DFT results

| Formula | Space group | Theory | ΔHf [eV per atom] |
|---|---|---|---|
| Nb3 Ru1 Ta4 | P4/mmm, no. 123 | DFT (r2SCAN) | -0.14 |
| Al3 Sc12 Zr1 | P4/mmm, no. 123 | DFT (r2SCAN) | -0.17 |
| Ca1 F8 Li2 U1 | I-4, no. 82 | r2SCAN+U | -3.82 |
| Ag3 Mg2 Sr1 | Cmcm, no. 63 | DFT (r2SCAN) | -0.18 |
| Ga2 Ge2 Y1 | P-3m1, no. 164 | DFT (r2SCAN) | -0.41 |
| Ir1 Pt1 S4 | C2/m, no. 12 | r2SCAN+rVV10 | -0.42 |
| CeZrSe4 | C2/m | r2SCAN+rVV10 | -1.62 |
| Ca1 Ga2 Pd4 Zn1 | R-3m, no. 166 | DFT (r2SCAN) | -0.65 |